DFT results

LAK on r2SCAN geometries gives an O atom (bonded to 1 In, 1 Ga and 1 Zn; 3.73 Å from the defect) at interstitial H (charge -1; as a hydroxyl; nearest metals Zn at 2.5 Å, In at 2.5 Å, In at 2.7 Å, Zn at 2.7 Å and Zn at 2.8 Å) in amorphous InGaZnO4 cooled from the melt at 270 K/ps (remark: such values missed their lab check; a learned potential made the glass; the structure isn't a minimum in HSE06; it may ionize in a larger cell; metals trap two of the electrons, and in HSE06 such forms are almost never as stable as charge +1; includes a lasting rearrangement of the glass) a quadrupole coupling C_Q of ¹⁷O of 4.36 MHz.

HSE06 on r2SCAN geometries gives an O atom (bonded to 2 In, 1 Ga and 1 Zn; 2.58 Å from the defect) at an O vacancy (charge 0; the missing O was bonded to 3 In and 1 Ga; nearest metals Ga at 1.7 Å, In at 2.2 Å, In at 2.5 Å, In at 2.6 Å and Zn at 3.1 Å) in amorphous 1:3:2 indium-gallium-zinc oxide (remark: such values missed their lab check; a learned potential made the glass) a quadrupole coupling C_Q of ¹⁷O of 3.61 MHz.

LAK on r2SCAN geometries predicts that an O atom (bonded to 2 In and 2 Ga at 2.09 to 2.25 Å) in amorphous In-Ga-Zn oxide (In:Ga:Zn = 2:2:1) (defect-free, quenched sample 7) (remark: such values missed their lab check; a learned potential made the glass) has a quadrupole coupling C_Q of ¹⁷O of 2.85 MHz.

HSE06 on r2SCAN geometries predicts that an O atom (bonded to 2 Ga and 1 Zn; to 1 In, 2 Ga and 1 Zn without the defect; 3.77 Å from the defect) at interstitial H (charge +1; as a hydroxyl; nearest metals Ga at 2.3 Å, In at 2.4 Å, Ga at 2.5 Å, Ga at 2.8 Å and In at 3.0 Å) in amorphous In-Ga-Zn oxide (In:Ga:Zn = 2:1:1) (remark: such values missed their lab check; a learned potential made the glass; the sign means little, as η is near 1) has a quadrupole coupling C_Q of ¹⁷O of 3.09 MHz.

LAK on r2SCAN geometries gives an O atom (bonded to 3 In; 2.41 Å from the defect) at an O vacancy (charge +2; the missing O was bonded to 4 In; nearest metals In at 2.1 Å, In at 2.2 Å, In at 2.3 Å, In at 2.7 Å and In at 3.5 Å) in amorphous In2O3 (remark: such values missed their lab check; a learned potential made the glass; the structure isn't a minimum in HSE06; includes a lasting rearrangement of the glass) a quadrupole coupling C_Q of ¹⁷O of 4.79 MHz.

LAK on r2SCAN geometries gives an O atom (bonded to 3 Ga; 2.65 Å from the defect) at an O vacancy holding one H (charge +1; as H on metal; the missing O was bonded to 4 Ga; nearest metals Ga at 1.8 Å, Ga at 2.1 Å, Ga at 2.2 Å, Ga at 2.3 Å and Ga at 3.4 Å) in non-crystalline Ga2O3 (remark: such values missed their lab check; a learned potential made the glass) a quadrupole coupling C_Q of ¹⁷O of 4.45 MHz.